Calculated properties

- non-crystalline HfO2 with 6.7 surface OH groups per square nanometer, reaction OH* + PhPO3H2 → C6H6O3P* + H2O (PhPO3H2 = phenylphosphonic acid), 1.19 nm² supercell: optB88-vdW//r2SCAN+rVV10 (remark: not checked against measurements; one patch of a glass that a learned potential made) reaction energy to the adsorbed products, relative to the separated reactants -2.14 eV, reaction energy including product desorption, relative to the separated reactants, with the surface annealed -1.16 eV
- reaction Mo(PhMe)* → Mo* + PhMe* on Mo(110): RPBE//rev-vdW-DF2 (remark: this method puts whole depositions too far uphill) reaction energy with each species adsorbed separately -0.22 eV